Compound, Case, Functional, Result
otherwise clean Si(001)-2×1, "reaction H* + H* → H2(g) (recombinative desorption) at the two atoms of one dimer (Si-H and Si-H), 2.36 nm² cell", r²SCAN+rVV10, zero-point correction to the activation barrier -0.10 eV; zero-point correction to the reaction energy (to the separated products) -0.16 eV
"Si(001)-(2×1):H surface, apart from the reacting sites", "reaction SiH2Cl2(g) → SiH2Cl* + Cl* (dissociative adsorption; SiH2Cl goes to the Si atom and Cl to the Ge atom) at neighbouring atoms of two dimers in one row (bare Si and bare Ge), 2.36 nm² cell", r²SCAN+rVV10, zero-point correction to the activation barrier (from the adsorbed state) -0.02 eV; zero-point correction to the transition-state energy (relative to the separated reactants) -0.01 eV; zero-point correction to the adsorption energy before reaction 0.01 eV; zero-point correction to the reaction energy (from the separated reactants to the product) 0.01 eV
α-cristobalite SiO2(101) slab with 4.9 single Si–OH groups per square nanometer of surface, "reaction O-H* + SiHCl3 → O-SiCl3* + H2 (first ligand exchange), 1.63 nm² cell", r²SCAN+rVV10, zero-point correction to the activation barrier (from the adsorbed state) -0.09 eV; zero-point correction to the transition-state energy (relative to the separated reactants) -0.08 eV; zero-point correction to the adsorption energy before reaction 0.01 eV; zero-point correction to the reaction energy (from the separated reactants to the separated products) -0.20 eV
β-Si3N4(0001) with 6.0 NH2 and 6.0 NH per nm², "reaction N-H* + SiH2I2 → N-SiHI2* + H2 (first ligand exchange), 1.50 nm² cell", r²SCAN+rVV10, zero-point correction to the activation barrier (from the adsorbed state) -0.19 eV; zero-point correction to the transition-state energy (relative to the separated reactants) -0.10 eV; zero-point correction to the adsorption energy before reaction 0.09 eV; zero-point correction to the reaction energy (from the separated reactants to the separated products) -0.21 eV